We ran HISS on neutral interstitial H in La<sub>6</sub>IrP<sub>2</sub>Se<sub>3</sub> (P-1) (36-atom cell) and found that its electronic density of states near the Fermi level (within about 0.4 eV) is 0.395 states/eV per atom.
We ran HSE06 on Al substituting for Pt (11-fold site) in Pt2Si (P-62m) (5.56% Al) and found that its electronic density of states near the Fermi level (within about 0.4 eV) is 0.147 states/eV per atom.
When ordered In<sub>0.625</sub>Ga<sub>0.375</sub>Te (I4/mmm) is calculated with HSE06, the electronic density of states near the Fermi level (within about 0.4 eV) is 0.360 states/eV per atom.
We ran r²SCAN+SOC on TaNb<sub>5</sub>C<sub>6</sub> (P-3m1) and found that its electronic density of states near the Fermi level (within about 0.4 eV) is 0.336 states/eV per atom.